DFT results

WC run on γ-Ge3N4 (Fd-3m), -2% uniaxial strain along [001] finished: computed E_gap = 1.92 eV
DD-r2SCANH run on tetragonal Al2SrS4 (I422), in the BaAl2S4 lattice finished: computed E_gap = 5.57 eV
rSCAN run on monoclinic BaC2 (C2/c) finished: computed E_gap = 2.34 eV
HSE06 run on BiGaO3 (R3c) finished: computed E_gap = 4.30 eV
HSE06 run on rhombohedral Bi2YNaO6 (R3) finished: computed E_gap = 1.88 eV
vdW-DF-cx run on PbHg2ZnS4 (R3m), on the lattice of CdHg2ZnS4 finished: computed E_gap = 0.68 eV
SCAN run on tetragonal AlCuNb4 (I422) finished: computed E_gap = 0.00 eV
BLYP run on MAX-phase GaTi2N finished: computed E_gap = 0.00 eV
SCAN+rVV10 run on monoclinic NbTa2LiO8 (Cm) finished: computed E_gap = 2.79 eV
N12 run on tetragonal AlAgPtPd (I4/mmm), in the PdPtAgGa lattice finished: computed E_gap = 0.00 eV
TM run on orthorhombic V3ZrC2N2 (Pmmm) finished: computed E_gap = 0.00 eV
HSE06 run on wurtzite MgSe finished: computed E_gap = 3.66 eV [measured: MgSe (zincblende, F-43m): band gap 4.0 eV]
HSE06 run on tetragonal VZnAgO4 (I-4) finished: computed E_gap = 3.61 eV
HISS run on GeSi5 (I-4m2) finished: computed E_gap = 1.38 eV
r2SCAN+rVV10 run on tetragonal CuNi2Ta (I-4m2), in the ZrNi2Cu lattice finished: computed E_gap = 0.00 eV
HSE06 run on trigonal In2Ag2Sb (P-3m1) finished: computed E_gap = 0.00 eV
HSE06 run on rhombohedral Mg3Cd5Se4Te4 (R3m) finished: computed E_gap = 1.34 eV
LDA run on SrCaSi (P42/mmc) finished: computed E_gap = 0.00 eV
HSE12 run on RbNaMgO2 (C2/c), at 20 GPa finished: computed E_gap = 6.16 eV
PBEsol run on orthorhombic Al2NbTi2 (Amm2), in the Ti2VAl2 lattice finished: computed E_gap = 0.00 eV
DD-r2SCANH run on rhombohedral Rb3SbF6 (R3) finished: computed E_gap = 8.49 eV
HSE06 run on Rb2PdS2 (Immm), -0.5% uniaxial strain along [100] finished: computed E_gap = 2.26 eV
HSE06 run on monoclinic CdN6 (C2), at p = 10 GPa finished: computed E_gap = 2.48 eV
r2SCAN+D4 run on tetragonal ordered Cs0.5Rb0.5Br (P4/mmm) finished: computed E_gap = 4.99 eV